Formula  System  Method  Intrinsic atomic orbital (IAO) charge on the Zn center [e]  IAO partial charge of the leaving oxygen atom [e]
second transition state in the aqueous cleavage of the Zn-O bond of Zn(OH)(H2O)2-OGa(OH)2(H2O) (a cluster model of an oxide of In, Ga, Zn or Sn, such as IGZO or ITO) by H3PO4  3 further explicit waters, etchant at 1 mol/L, a path on which the metal first binds the new group; at this point: Zn-O breaks  ωB97M-V/SMD//B3LYP-D4  1.57  -0.88
second transition state in the aqueous cleavage of the Zn-O bond of Zn(OH)(H2O)2-OGa(OH)2(H2O) (a cluster model of an oxide of In, Ga, Zn or Sn, such as IGZO or ITO) by H2O2 (keeping its O-O bond)  3 further explicit waters, etchant at 1 mol/L, a path on which the metal first binds the new group; at this point: Zn-O breaks  ωB97M-V/SMD//B3LYP-D4  1.55  -0.89